Computed values

At the DFT-LDA level, monoclinic ZrTi3Si4 (Pm) (-3.6% uniaxial strain parallel to [100]) shows a mean density of states in a window of roughly ±0.2 eV centred on E_F of 0.278 states/eV per atom, a total energy per atom referenced to zero strain of 18.25 meV per atom and a tension-positive uniaxial stress of -10.84 GPa.
At the GGA-PBE level, Si4C3Ge (Cm) (-1.5% uniaxial strain along [100]) shows a mean density of states in a window of roughly ±0.2 eV centred on E_F of 0.132 states/eV per atom, a total energy per atom referenced to zero strain of 2.592 meV per atom and a tension-positive uniaxial stress of -4.270 GPa.